Compound; Space group; System; Method; Result
ZnCd3TeSe3; R3m; -; GGA-PBEsol; computed smallest direct gap 0.510 eV
rhombohedral AlTiO3; R-3, No. 148; -; r²SCAN-L; "density of states within about 0.2 eV of the Fermi energy 0.406 states/eV per atom; electron spin polarization in an energy window around E_F 100 %; maximum site-projected spin moment 0.851 μ_B"
orthorhombic Sn4N; Cmce, No. 64; -; MACE-MPA-0 (machine-learned potential); lowest zone-centre optic mode frequency (negative when imaginary) -239.0 cm-1
Ca6SiGeO2; P4/mmm; -; SevenNet-l3i5 (machine-learned potential); "arithmetic mean of the Voigt and Reuss shear moduli 37.90 GPa; polycrystalline Young's modulus (Hill) 96.32 GPa; elastic stiffness coefficient c11 120.1 GPa; elastic stiffness coefficient c12 44.99 GPa; elastic stiffness coefficient c13 44.91 GPa; elastic stiffness coefficient c33 119.7 GPa"
triclinic C6H16O14; P-1, No. 2; at 2 GPa; G0W0+BSE; "ground-state direct-exciton binding energy 1.244 eV; n_BSE(589 nm) 1.625"
triclinic C23H12F3NO6S4; P-1, No. 2; -; RS-DDH; computed smallest direct gap 2.673 eV
AlV2C MAX phase; P63/mmc, No. 194; +0.75% biaxial strain in the (10-10) plane; vdW-DF3-opt1; density of states within about 0.2 eV of the Fermi energy 0.576 states/eV per atom
orthorhombic SnCd5Ca5Li; Imm2, No. 44; -; r²SCAN; formation energy per atom -0.40 eV/atom